Simulation summary

baddeleyite (zirconium oxide), Ru-on-Zr substitution, charge -1, spin 1/2, about C1 symmetry, nucleus: Zr with 7 O at 2.05 to 2.27 Å, 3.17 Å from the atom with the most spin by HSE06 (remark: not checked against measurements) → C$_{Q}$(⁹¹Zr) -21.0 MHz, η$_{Q}$ 0.06
hafnium zirconate (space group Pc), defect pair of a W-on-Hf substitution and the O vacancy, polar orthorhombic phase, Hf and Zr in alternate (001) planes, charge -1, spin 1/2, on the O site with 1 Hf and 2 Zr at a mean 2.11 Å, about C1 symmetry, nucleus: Zr with 7 O at 2.03 to 2.32 Å, 3.44 Å from the atom with the most spin by PBEsol on HSE06 geometries (remark: not checked against measurements; this charge is never the stable one; the ground state is unsure) → C$_{Q}$(⁹¹Zr) -26.0 MHz